Computed values

CsB3O5 (No. 19) was studied in r2SCAN meta-GGA, where its bulk modulus equals 30 GPa. Within r2SCAN+U, CaFe3Ti4O12 (No. 204) is found to have a density of 4.69 g/cm³ and an energy above competing phases of 29 meV/atom. Within DFT (PBEsol), Sm3Co2Ge3 (No. 63) is found to have a volume of 19.3 Å³/atom. Within r2SCAN+rVV10, Sc2Ge2O7 (No. 11) is found to have a volume of 11.8 Å³/atom. La7Y24AlO48 (R-3) was studied in HSE06 hybrid DFT, where its energy of formation equals -3.62 eV/atom. Within the study of a defect (r2SCAN+rVV10, along one configuration coordinate), P on Te's site in Te7O6F30 (R-3) is found to have a width of the defect's emission band at half its height, at 300 K of 0.61 eV and a defect's Huang-Rhys factor of 25.7. HfTi2N2 (No. 71) was studied in r2SCAN meta-GGA, where its shear modulus equals 142 GPa and its Young's modulus equals 348 GPa. Within r2SCAN meta-GGA, Cu2CdSiSe4 (No. 121) is found to have an energy of formation of -0.48 eV/atom. Within r2SCAN, harmonic, Cu8Ga7SbO16 (No. 12) is found to have a lowest optical phonon at Γ (negative if imaginary) by r2SCAN of -86 cm⁻¹, a highest phonon at Γ without the LO shift by r2SCAN of 712 cm⁻¹, a lowest phonon among the waves that double the cell (negative if imaginary) by r2SCAN of -83 cm⁻¹, a most imaginary phonon (negative, or 0 if there is none) by r2SCAN of -86 cm⁻¹ and a top of the phonon spectrum by r2SCAN of 749 cm⁻¹. A (100)-oriented surface of Rb8Na16TaSb7Se32 (No. 121) was studied in r2SCAN meta-GGA, where its surface energy equals 0.26 J/m2. V2Cr2C3 (No. 12) was studied in r2SCAN meta-GGA, where its largest atomic moment equals 1.39 μB, its magnetisation equals 0.00 T, its size of the spin polarisation at Fermi level equals 0.00 % and its lead of parallel spins over the best other order equals -46 meV per magnetic atom. The (40-3) surface of Co2PdTa4Se12 (C2/m) (no spin) was studied in r2SCAN+rVV10, where its surface energy equals 0.27 J/m2.